Task: estimate the HSE06@PBE result for ZnBe3STeSe2 in No. 8.
Answer: calculated min. direct gap 2.542 eV